Calculated properties

| crystal | case | theory | remark | result |
|---|---|---|---|---|
| clean RuAl(110) | I atom (bonded to 2 Ru and Al of the surface) of reacted SiH2I2 (split into SiH (on Ru), H (on Ru), I (on Ru) and I (on Al and Ru)), coverage 1.00 per nm² | r²SCAN+rVV10 | other products may be lower | d_min(I_ads–Ru_surf) 2.72 Å; longest I–Ru(surf) bond length 2.73 Å; I–Al bond length to the surface 2.98 Å; perpendicular height above the outermost heavy atom of the adsorbate-free substrate 2.3 Å |
| adsorbate-free Ru (0001) facet | I atom (bonded to 3 Ru of the surface) of reacted TiI4 (split into I3Ti (on Ru) and I (on Ru)), coverage 0.99 per nm² | r²SCAN+rVV10 | other products may be lower | d_min(I_ads–Ru_surf) 2.71 Å; longest I–Ru(surf) bond length 2.77 Å; perpendicular height above the outermost heavy atom of the adsorbate-free substrate 2.2 Å |